Crystal  Symmetry  Theory  Formation energy [eV per atom]
K3Zn2CoF9  P-3m1  r2SCAN+U  -2.79